{"compound": "a free-standing (100) film of 6 cation layers cut from polar orthorhombic (Pca21) HfO2", "system": "polar axis c, with 3 H2O taken up on each face per 25 Å² cell", "method": "r2SCAN+rVV10", "remark": "not checked against measurements; some molecules are loosely bound and turn easily; sensitive to the arrangement of H", "change from the bulk in the spacing between cation layers 1 and 2 (counted from the face with the higher vacuum level) [%]": 0.1, "change from the bulk in the spacing between cation layers 2 and 3 (counted from the face with the higher vacuum level) [%]": 0.0, "change from the bulk in the spacing between cation layers 3 and 4 (counted from the face with the higher vacuum level) [%]": 0.0, "change from the bulk in the spacing between cation layers 4 and 5 (counted from the face with the higher vacuum level) [%]": 0.0, "change from the bulk in the spacing between cation layers 5 and 6 (counted from the face with the higher vacuum level) [%]": 0.1}
{"compound": "isolated slab with 8 metal-atom layers built from bulk ferroelectric Pca21 ZrO2 in the (101) orientation", "system": "polar c axis, 1 O replaced by N on the positive surface and 1 by F on the negative surface per 37 Å² cell", "method": "r2SCAN+rVV10", "remark": "not checked against measurements", "change from the bulk in the spacing between cation layers 1 and 2 (counted from the polarization's positive face) [%]": -27.2, "change from the bulk in the spacing between cation layers 2 and 3 (counted from the polarization's positive face) [%]": 9.2, "change from the bulk in the spacing between cation layers 3 and 4 (counted from the polarization's positive face) [%]": -2.4, "change from the bulk in the spacing between cation layers 4 and 5 (counted from the polarization's positive face) [%]": 1.6, "change from the bulk in the spacing between cation layers 5 and 6 (counted from the polarization's positive face) [%]": -1.8, "change from the bulk in the spacing between cation layers 6 and 7 (counted from the polarization's positive face) [%]": 5.9}